Within HSE, SnK₂Br₆ (space group P4/mnc, #128) is found to have a calculated minimum vertical gap between the valence and conduction bands of 2.63 eV.
MoYO₃ (space group R3c, #161) was studied in r2SCAN+U, where its volumetric mass density equals 5.94 g/cc and its energy relative to the most stable decomposition products equals 37 meV per atom.
Within HSE, PbLu2F8 (space group P-1) is found to have an atomic volume of 13 A^3/atom.
tetragonal BiLaOS₂ was studied in HSE06+D3, where its magnetic moment equals 0.0 Bohr magnetons per atom.